First-principles data

RPBE//rev-vdW-DF2 predicts that the bond scission of adsorbed CH2CHC that gives CHCHC* and H* on molybdenum (321) has a reaction barrier measured from the adsorbed reactant of 0.62 eV. r2SCAN+rVV10//rev-vdW-DF2 gives the reaction CH3N(CH2)CH3* → CH3N(CH)CH3* + H* on Ru(0001) (remark: the same calculation in rev-vdW-DF2 missed its lab check) a reaction barrier measured from the adsorbed reactant of 0.36 eV.